DFT results

- tetragonal intermetallic MgZr3Ti2 [P4/mmm], (110)-oriented surface, thickness t = 6.4 Å: r²SCAN+SOC (remark: doubtful: it includes the strain energy of another functional's geometry) surface energy 1.61 J/m2
- orthorhombic Fe6B2Ge [Immm]: DFT (PBEsol) density of states within about 0.4 eV of the Fermi level 0.926 states/eV per atom, spin polarisation near the Fermi level -29.27 %, largest spin moment on one atom 1.935 μB
- tetragonal Ga2GeSe [I-42d]: r2SCAN meta-GGA (remark: doubtful) hole mass (harmonic mean over directions) 0.131 m_e
- Fe3As [Pm-3n], Si substituting for As, 1 in 8: r2SCAN meta-GGA (remark: doubtful) net spin moment of the cell 63.3 μB
- Mg3MnO4 [Cmmm]: DFT (PBEsol) largest spin moment on one atom 4.212 μB
- cubic intermetallic TaCo4Ag [F-43m], neutral antisite Ag on the Ta sublattice (Ag_Ta), pure-element reservoirs, 24-atom supercell: optB86b-vdW (remark: doubtful: it includes the strain energy of another functional's geometry) formation energy 2.35 eV
- anatase (TiO2), Ag at the Ti position (Ag_Ti), site fraction 1/10: r2SCAN meta-GGA lattice constant a 3.819 Å, lattice constant c 9.570 Å, mean distance from the doped site to its 6 nearest neighbours 2.043 Å, change in volume per atom 2.017 %
- tetragonal Mn2LaBSi2 [P4/mmm]: r2SCAN meta-GGA density of states within about 0.4 eV of the Fermi level 0.404 states/eV per atom, spin polarisation near the Fermi level -7.30 %, largest spin moment on one atom 2.566 μB